Calculations on OSiZr3 (space group Cmcm) with r2SCAN+rVV10 yield a B0 of 166 GPa.
Calculations on HfO40Pd8Se15 (space group P1) with r2SCAN+rVV10 yield a density of 5.32 g/cm3, an E_hull (compound itself excluded from the hull) of 41 meV per atom and a cohesive energy (E_coh) of 3.91 eV/atom.
With DFT (r2SCAN), we obtain for a neutral Cd vacancy in CuCd2GaS4 (space group I-42m) (remark: unsure) a net moment change per monovacancy (ΔM_vac) of 0.00 μB.
With r2SCAN+rVV10, we obtain for AsK (space group P212121) a net magnetization of 0.0 μB/atom.
Calculations on GaIrMg2 (space group P63/mmc) with DFT (r2SCAN) yield a shear modulus of elasticity of 44 GPa and an elastic modulus of 115 GPa.
Calculations on Bi2La5Sn2 (space group Cmce) with DFT (r2SCAN) yield a volume of 34 Å3/atom.
With DFT (r2SCAN), we obtain for a Mg3NiRh2(151) slab (space group Cmmm) (without spin polarization) a surface energy per unit area of 1.7 J/m².
With QSGW with the vertex, we obtain for Mg2SeTe (space group R3m) a vertex-corrected QSGW band gap of 3.54 eV and a vertex-corrected QSGW direct band gap of 3.54 eV.
Calculations on Ba2O22Ti13 (space group Cc) with r2SCAN+U yield a net magnetization of 0.0 μB/atom.
Calculations on the (01-15) surface of NbW4 (space group R-3m) with DFT (r2SCAN) yield a surface energy per unit area of 3.3 J/m².
Calculations on InV2 (space group I4/mmm) with DFT (r2SCAN) yield a density of 7.34 g/cm3, an E_hull (compound itself excluded from the hull) of 22 meV per atom, a cohesive energy (E_coh) of 3.94 eV/atom and a total density of states (TDOS) at EF of 1.11 per eV per atom.
With r2SCAN+rVV10, we obtain for GdCl2 (space group P63/mmc) an E_exf of 13.2 meV Å⁻².
With HSE06, as a correction to r2SCAN+rVV10, we obtain for a Ba3O7Zr2(001) slab (space group I4/mmm) a HSE06-calculated ionization energy (IE) of 4.72 eV and a HSE06 electron affinity of the most stable surface of 0.01 eV.
With DFT (r2SCAN), we obtain for Ta5Ge3B (space group P63/mcm) an enthalpy of formation of -0.5 eV/atom.
With r2SCAN+rVV10, we obtain for Al2O6Sr3 (space group P21/c) a volume of 15 Å3/atom.
Calculations on Ni4P2Yb (space group P42/mnm) with DFT (r2SCAN) yield a shear modulus of elasticity of 83 GPa and an elastic modulus of 215 GPa.